Calculations on a (110)-oriented surface of copper difluoride in P4_2/mnm with r2SCAN meta-GGA yield an ionization potential of 7.28 eV.

Calculations on BaLaZrTiN4 in P4mm with r2SCAN+rVV10, from the optical spectrum yield a plasma energy of the free electrons of 3.05 eV.